First-principles data

According to r²SCAN, YScGe (Cmcm) has an average volume per atom of 24 Å^3/atom.

According to r²SCAN, ScAu2Si2 (No. 139) has an average volume per atom of 18 Å^3/atom.

At the r²SCAN level, Cu3BO3 (R-3c) shows an average volume per atom of 12 Å^3/atom.

At the r²SCAN+rVV10 level, 1T-ZrTe2 (P-3m1) shows an average volume per atom of 31 Å^3/atom.

At the PBE level, ordered Cs0.5K0.5PbF3 (No. 225) shows an average volume per atom of 23 Å^3/atom.

According to PBE, Be2BC (No. 164) (spin-restricted) has an average volume per atom of 7 Å^3/atom.

According to PBE0, NaTl2InF6 (P-3m1) has an average volume per atom of 24 Å^3/atom.

At the r²SCAN+rVV10 level, CsRb2P (No. 186) shows an average volume per atom of 41 Å^3/atom.